rock salt Zn0.67Mg0.33O with Al on 8.33% of the cation sites and compensating vacancies on 4.17% of the cation sites (stress-free, one quasi-random Zn26Mg16Al4O48 cell) was studied in r2SCAN+rVV10 (remark: this method missed its lab check), where its energy relative to the wurtzite phase equals -36.8 meV per formula unit.